Q: What does r2SCAN give for MgLa2(001) [Cmcm, orthorhombic] (11.4 Å thick) (remark: doubtful: the cells may differ in a second way, such as a distortion that only some of them made, so their differences needn't come from the stated change)?
A: The surface energy per unit area is 0.79 J/m2.

Q: What does r2SCAN+SOC give for IrRhGe4(110) [I41/amd, tetragonal] (8.3 Å thick)?
A: The average DOS within approximately ±0.2 eV of the Fermi level is 0.489 states/eV per atom.

Q: What does PET-OMat-S (machine-learned potential) give for a neutral Si-site vacancy (site 3 of 7) in Sn8Si7C [P1, triclinic] (32-atom host supercell, chemical potentials taken from the elemental phases)?
A: The ΔE_f is -0.02 eV.

Q: What does PBEsol give for a neutral O-site vacancy in Sr2TiCrO6 [Fm-3m, cubic] (40-site supercell)?
A: The mean outward NN displacement Δr around the defect is 0.121 Å and the maximum displacement of a host atom from its unrelaxed position is 0.154 Å.

Q: What does PBEsol give for V3Cr6Mo3Ge4 [P1, triclinic]?
A: The average DOS within approximately ±0.4 eV of the Fermi level is 0.625 states/eV per atom and the mixing energy relative to Cr3Mo3Ge2 and V3Cr3Ge2 in the R32 structure is -3.944 meV/atom.

Q: What does PBEsol give for substitutional Re on the Pt site in A15 Cr3Pt (25% Re doping)?
A: The average DOS within approximately ±0.4 eV of the Fermi level is 1.269 states/eV per atom.

Task: estimate the HSE06 result for the (10-10) surface of Nb2RuCo3 [P63/mmc] (4.1 Å film).
Answer: net spin moment 0.84 μ_B/atom

Task: estimate the HSE06 result for the neutral H interstitial in La2Ir [P-3m1, trigonal] (27-site supercell).
Answer: average DOS within approximately ±0.4 eV of the Fermi level 0.607 states/eV per atom

Task: estimate the PET-OMat-S+D3(BJ) (machine-learned potential) result for YWN3(010) [Ama2, orthorhombic] (14.5 Å thick).
Answer: surface energy per unit area 1.28 J/m2

Q: What does r2SCAN-L give for substitutional As on the Sb site in YGa2Sb [P4/mmm, tetragonal] (1 in every 8 substituted)?
A: The average DOS within approximately ±0.4 eV of the Fermi level is 0.377 states/eV per atom.

Task: estimate the PET-OMat-S (machine-learned potential) result for Fe5Pt2PdNi2 [Pmmm, orthorhombic].
Answer: E_form -0.12 eV/atom

Task: estimate the r2SCAN result for substitutional Ru on the Cu site in wurtz-stannite Cu2HgSiS4 (1 in every 8 substituted).
Answer: calculated largest gap near E_F 0.368 eV and calculated E_gap (HOMO-LUMO) 0.368 eV

Task: estimate the HSE06 result for a neutral S antisite on the Se site in ordered SnS0.5Se0.5 [R3m, rhombohedral] (28-atom host supercell, chemical potentials taken from the elemental phases) (remark: doubtful: it includes the strain energy of another functional's geometry).
Answer: ΔE_f 0.12 eV

Task: estimate the r2SCAN result for Ba3Pt7Ga2 [C2/m, monoclinic].
Answer: shortest nearest-neighbor distance 2.525 Å

Q: What does PBEsol give for the (101) surface of YRhPO [P4/nmm] (10.5 Å film)?
A: The work function φ is 4.51 eV.

Q: What does SevenNet-0 (machine-learned potential) give for Zr8NO2(10-10) [P-3m1, trigonal] (5.8 Å thick)?
A: The surface energy per unit area is 1.20 J/m2.